When α-tin(II) oxide is calculated with HSE06, the calculated band gap is 0.27 eV. Experimentally, it has a band gap of 0.7 eV (indirect, approximate).

We ran HSE06 on Na₅Zr₂F₁₃ (C2/m) and found that its calculated band gap is 8.59 eV.

When BaPtAs (P6₃/mmc) is calculated with r2SCAN, the calculated band gap is 0.00 eV.

We ran HSE06 on Rb₂K₂CdP₂ (R3̄m) and found that its calculated band gap is 1.40 eV.

We ran HSE06 on BaIn2Te4 (I-4) and found that its calculated band gap is 1.84 eV.

We ran HSE06 on Mg₂Ti₃B₂O₄ (R3̄m) and found that its calculated band gap is 0.00 eV.

When BaPbMo₂O₈ (I4̄) is calculated with DD-r2SCANH with spin-orbit coupling, the calculated band gap is 5.12 eV.

We ran r2SCAN on magnesium indium selenide (P4̄2m) and found that its calculated band gap is 1.59 eV.

When NaBaTeCl (P4/nmm) is calculated with HSE06, the calculated band gap is 3.55 eV.

We ran HSE06 on Sc₂Ta₄O₂Se₁₁ (C2/m) and found that its calculated band gap is 0.22 eV.

We ran r2SCAN on tungstia (I4₁md) and found that its calculated band gap is 3.56 eV. As measured, WO3 (P21/c) has a band gap of 2.8 eV (approximate).

We ran r2SCAN+rVV10 on Bi₈GaB₂₃S₄₈ (P1) and found that its calculated band gap is 2.33 eV.